Calculated properties

compound; space group; method; result
cubic ScCoNiAl; F-43m; r2SCAN; "11 component of the elastic stiffness tensor in Voigt notation 228 GPa; 12 component of the elastic stiffness tensor in Voigt notation 87.2 GPa; 44 component of the elastic stiffness tensor in Voigt notation 93.0 GPa"
trigonal calcium metavanadate (CaV₂O₆); P-31m; r2SCAN; "11 component of the elastic stiffness tensor in Voigt notation 260 GPa; 12 component of the elastic stiffness tensor in Voigt notation 142 GPa; 13 component of the elastic stiffness tensor in Voigt notation 66.6 GPa; 33 component of the elastic stiffness tensor in Voigt notation 132 GPa; 44 component of the elastic stiffness tensor in Voigt notation 44.0 GPa; 15 component of the elastic stiffness tensor in Voigt notation 27.3 GPa"